At the LC-ωPBE-D3(BJ)/SMD//B3LYP-D4 with no outer waters level, the binding of I⁻ to [GaI(H2O)5]²⁺ in aqueous solution to form [GaI2(H2O)4]⁺ and H2O (remark: the same calculation in ωB97M-V/SMD missed its lab check; the method's mean absolute error on like measurements is 10.4 log units) shows a binding constant expressed as log10 K at 25 °C of 2.4. According to r²SCAN-D4/SMD//B3LYP-D4 with 12 explicit outer waters, the aqueous equilibrium [Ni(H2O)6]²⁺ + C6H18N4 ⇌ [Ni(C6H18N4)(H2O)2]²⁺ + 4 H2O (ligand, in any protonation state: triethylenetetramine) (remark: the same calculation in ωB97M-V/SMD missed its lab check; the method's mean absolute error on like measurements is 2.9 log units) has a binding constant expressed as log10 K at 25 °C of 20.6. At the ωB97M-V/C-PCM//B3LYP-D4 with no outer waters level, the aqueous equilibrium [Ga(H2O)6]³⁺ + C6H6NO6³⁻ ⇌ [Ga(C6H6NO6)(H2O)2] + 4 H2O (ligand, in any protonation state: nitrilotriacetate) (remark: the same calculation in ωB97M-V/SMD missed its lab check) shows a binding constant expressed as log10 K at 25 °C of 69.1. According to ωB97M-V/SMD//B3LYP-D4 with 12 explicit outer waters, the conversion of aqueous [Ru(CH2N5)(H2O)5]⁺ and CH2N5⁻ into dissolved [Ru(CH2N5)2(H2O)4] plus H2O (ligand, in any protonation state: 5-aminotetrazolate) (remark: this method missed its lab check; the method's mean absolute error on like measurements is 2.5 log units) has a binding constant expressed as log10 K at 25 °C of 8.6 and a ΔG° of reaction at 25 °C of -49.0 kJ mol⁻¹. According to r²SCAN-D4/SMD//B3LYP-D4 with no outer waters, the conversion of aqueous [In(H2PO4)2(H2O)4]⁺ and H2PO4⁻ into dissolved [In(H2PO4)3(H2O)3] plus H2O (ligand, in any protonation state: phosphate) (remark: the same calculation in ωB97M-V/SMD missed its lab check; the method's mean absolute error on like measurements is 10.1 log units) has a binding constant expressed as log10 K at 25 °C of 10.2. At the LC-ωPBE-D3(BJ)/SMD//B3LYP-D4 with no outer waters level, the aqueous equilibrium [Zn(H2O)6]²⁺ + C5H7NO4²⁻ ⇌ [Zn(C5H7NO4)(H2O)3] + 3 H2O (ligand, in any protonation state: L-glutamate) (remark: the same calculation in ωB97M-V/SMD missed its lab check; the method's mean absolute error on like measurements is 10.4 log units) shows a binding constant expressed as log10 K at 25 °C of 19.5. At the ωB97M-V/C-PCM//B3LYP-D4 with no outer waters level, the reaction of aqueous Ag(CH2N5)(H2O) with CH2N5⁻ to form Ag(CH2N5)2⁻ and H2O (ligand, in any protonation state: 5-aminotetrazolate) (remark: the same calculation in ωB97M-V/SMD missed its lab check) shows a binding constant expressed as log10 K at 25 °C of 7.8. According to r²SCAN-D4/SMD//B3LYP-D4 with 12 explicit outer waters, the aqueous equilibrium [Co(SO4)(H2O)5]⁺ + SO4²⁻ ⇌ [Co(SO4)2(H2O)4]⁻ + H2O (ligand, in any protonation state: sulfate) (remark: the same calculation in ωB97M-V/SMD missed its lab check; the method's mean absolute error on like measurements is 2.9 log units) has a binding constant expressed as log10 K at 25 °C of 5.0. According to r²SCAN-D4/SMD//B3LYP-D4 with 12 explicit outer waters, the aqueous-phase ligand substitution step [Cd(C3H4N2)(H2O)5]²⁺ + C3H4N2 ⇄ [Cd(C3H4N2)2(H2O)4]²⁺ + H2O (ligand, in any protonation state: pyrazole) (remark: the same calculation in ωB97M-V/SMD missed its lab check; the method's mean absolute error on like measurements is 2.9 log units) has a binding constant expressed as log10 K at 25 °C of 2.4. At the PBE0-D3(BJ)/SMD//B3LYP-D4 with no outer waters level, the aqueous equilibrium [Mn(H2O)6]³⁺ + SO4²⁻ ⇌ [Mn(SO4)(H2O)5]⁺ + H2O (ligand, in any protonation state: sulfate) (remark: the same calculation in ωB97M-V/SMD missed its lab check; the method's mean absolute error on like measurements is 10.0 log units) shows a binding constant expressed as log10 K at 25 °C of 24.3. According to r²SCAN-D4/SMD//B3LYP-D4 with 12 explicit outer waters, the aqueous equilibrium [Hg(C2H3O2)(H2O)3]⁺ + C2H3O2⁻ + H2O ⇌ [Hg(C2H3O2)2(H2O)4] (ligand, in any protonation state: acetate) (remark: the same calculation in ωB97M-V/SMD missed its lab check; the method's mean absolute error on like measurements is 2.9 log units; a structure keeps a stray imaginary mode) has a binding constant expressed as log10 K at 25 °C of 3.7. According to ωB97M-V/C-PCM//B3LYP-D4 with no outer waters, the C6H4O2²⁻ binding step [Ce(C6H4O2)2(H2O)4]⁻ + C6H4O2²⁻ ⇌ [Ce(C6H4O2)2(C6H5O2)(OH)]³⁻ + 3 H2O in water (ligand, in any protonation state: catecholate) (remark: the same calculation in ωB97M-V/SMD missed its lab check) has a binding constant expressed as log10 K at 25 °C of 18.1. At the ωB97M-V/SMD//B3LYP-D4 with no outer waters level, the aqueous equilibrium [CoBr(H2O)5]⁺ + Br⁻ ⇌ [CoBr2(H2O)4] + H2O (remark: this method missed its lab check; the method's mean absolute error on like measurements is 9.3 log units) shows a binding constant expressed as log10 K at 25 °C of 4.3 and a ΔG° of reaction at 25 °C of -24.8 kJ mol⁻¹. At the ωB97M-V/SMD//B3LYP-D4 with no outer waters level, the binding of Br⁻ to [RuBr(H2O)5]²⁺ in aqueous solution to form [RuBr2(H2O)4]⁺ and H2O (remark: this method missed its lab check; the method's mean absolute error on like measurements is 9.3 log units) shows a binding constant expressed as log10 K at 25 °C of 10.6 and a ΔG° of reaction at 25 °C of -60.5 kJ mol⁻¹. According to r²SCAN-D4/SMD//B3LYP-D4 with 12 explicit outer waters, the aqueous equilibrium [Mn(H2PO4)(H2O)5]⁺ + H2PO4⁻ ⇌ [Mn(H2PO4)2(H2O)4] + H2O (ligand, in any protonation state: phosphate) (remark: the same calculation in ωB97M-V/SMD missed its lab check; the method's mean absolute error on like measurements is 2.9 log units) has a binding constant expressed as log10 K at 25 °C of 0.5. At the ωB97M-V/SMD//B3LYP-D4 with no outer waters level, the complexation reaction [Ce(H2O)8]³⁺ + C6H15NO3 = [Ce(C6H15NO3)(H2O)5]³⁺ + 3 H2O in water (ligand, in any protonation state: triethanolamine) (remark: this method missed its lab check; the method's mean absolute error on like measurements is 9.3 log units) shows a binding constant expressed as log10 K at 25 °C of 7.3 and a ΔG° of reaction at 25 °C of -41.4 kJ mol⁻¹. According to LC-ωPBE-D3(BJ)/SMD//B3LYP-D4 with no outer waters, the reaction [Y(H2O)8]³⁺ + Br⁻ ⇌ [YBr(H2O)7]²⁺ + H2O in aqueous solution (remark: the same calculation in ωB97M-V/SMD missed its lab check; the method's mean absolute error on like measurements is 10.4 log units) has a binding constant expressed as log10 K at 25 °C of 3.0. According to PBE0-D3(BJ)/SMD//B3LYP-D4 with 12 explicit outer waters, aqueous complex formation ([Hg(C2H3N3)(H2O)5]^2+ + C2H3N3 = [Hg(C2H3N3)2(H2O)3]^2+ + 2 H2O) (ligand, in any protonation state: 1,2,4-triazole) (remark: the same calculation in ωB97M-V/SMD missed its lab check; the method's mean absolute error on like measurements is 3.3 log units) has a binding constant expressed as log10 K at 25 °C of 5.6. At the r²SCAN-D4/SMD//B3LYP-D4 with no outer waters level, the aqueous equilibrium [Mn(C2H3N3)(H2O)5]²⁺ + C2H3N3 ⇌ [Mn(C2H3N3)2(H2O)4]²⁺ + H2O (ligand, in any protonation state: 1,2,4-triazole) (remark: the same calculation in ωB97M-V/SMD missed its lab check; the method's mean absolute error on like measurements is 10.1 log units) shows a binding constant expressed as log10 K at 25 °C of -0.5. At the r²SCAN-D4/SMD//B3LYP-D4 with 12 explicit outer waters level, the formation of [Co(C2O4)2(H2O)2]⁻ from [Co(C2O4)(H2O)4]⁺ and C2O4²⁻ in aqueous solution with release of 2 H2O (ligand, in any protonation state: oxalate) (remark: the same calculation in ωB97M-V/SMD missed its lab check; the method's mean absolute error on like measurements is 2.9 log units) shows a binding constant expressed as log10 K at 25 °C of 13.2. According to LC-ωPBE-D3(BJ)/SMD//B3LYP-D4 with no outer waters, aqueous complex formation ([Zn(H2O)6]^2+ + C10H8N2 = [Zn(C10H8N2)(H2O)4]^2+ + 2 H2O) (ligand, in any protonation state: 2,2′-bipyridine) (remark: the same calculation in ωB97M-V/SMD missed its lab check; the method's mean absolute error on like measurements is 10.4 log units) has a binding constant expressed as log10 K at 25 °C of 12.0. According to LC-ωPBE-D3(BJ)/SMD//B3LYP-D4 with no outer waters, aqueous complex formation ([Fe(C2H8N2)(H2O)4]^2+ + C2H8N2 = [Fe(C2H8N2)2(H2O)2]^2+ + 2 H2O) (ligand, in any protonation state: ethylenediamine) (remark: the same calculation in ωB97M-V/SMD missed its lab check; the method's mean absolute error on like measurements is 10.4 log units) has a binding constant expressed as log10 K at 25 °C of 10.7. At the ωB97M-V/C-PCM//B3LYP-D4 with no outer waters level, aqueous complex formation ([Cd(C2H7NO)(H2O)4]^2+ + C2H7NO = [Cd(C2H7NO)2(H2O)2]^2+ + 2 H2O) (ligand, in any protonation state: ethanolamine) (remark: the same calculation in ωB97M-V/SMD missed its lab check) shows a binding constant expressed as log10 K at 25 °C of 7.0. According to LC-ωPBE-D3(BJ)/SMD//B3LYP-D4 with no outer waters, the aqueous equilibrium [Sn(NO3)(H2O)3]⁺ + NO3⁻ ⇌ [Sn(NO3)2(H2O)2] + H2O (ligand, in any protonation state: nitrate) (remark: the same calculation in ωB97M-V/SMD missed its lab check; the method's mean absolute error on like measurements is 10.4 log units) has a binding constant expressed as log10 K at 25 °C of 0.9.